r2SCAN gives Nb2CoAl3 (space group P63/mmc, no. 194) a mass per unit volume of 6.10 g/cm³, a formation energy ΔE_cp relative to the most competing phases of -25 meV per atom, an atomisation energy per atom of 5.20 eV/atom and a Fermi-level density of states of 0.63 per eV per atom.
PBEsol gives the (111) surface of MoGeSb (space group P4/nmm) a γ_surf of 0.7 J m-2.
r2SCAN+rVV10 predicts that CuS (space group Pbca, no. 61) has a compression modulus of 99 GPa.
the study of a defect (r2SCAN, against HSE06's band edges) gives a H interstitial defect in Ag3TaTe2Se2 (space group Cmm2, no. 35) an E_form (mid-gap Fermi level, growth conditions favoring the defect) of 1.89 eV.
r2SCAN gives GdAg7ZnSn3Te4Se8 (space group P1) an enthalpy of formation of -0.4 eV/atom.
r2SCAN+rVV10 predicts that a (001)-oriented W10Mo5Tc3SnBi surface (space group Amm2, no. 38) has a γ_surf of 0.4 J m-2.
r2SCAN gives EuAg7TiV7O8F32 (space group P1, no. 1) (remark: the magnetic order is undecided) a total magnetic moment per atom of 0.1 μB/atom.
r2SCAN+rVV10 gives K2Br (space group P63/mmc, no. 194) (orbitals: Br K) a monolayer ionization potential of 2.96 eV, a vacuum level offset ΔE_vac between the two sides of an isolated layer of 0.00 eV, a calculated ΔE_g (free-standing 1L − bulk) of 0.00 eV, a net magnetic moment per unit area of a freestanding monolayer of 0 μB per nm² and an E_exfol of 30.2 meV/Å^2.